Calculated properties

crystal; symmetry; method; result; lab value
zincblende lithium iodide; -; HSE06; calculated electronic band gap 5.47 eV; LiI (NaCl structure, Fm-3m): band gap 6.1 eV
GdPt₂; P6₃/mmc; r2SCAN; "G-modulus 49 GPa; elastic modulus 135 GPa"; -
CuMgScS₃; R3m; r2SCAN+rVV10; "G-modulus 36 GPa; elastic modulus 95 GPa"; -
Cs2ZrI6; Fm-3m; r2SCAN; mean atomic volume 46.0 Å³/atom; -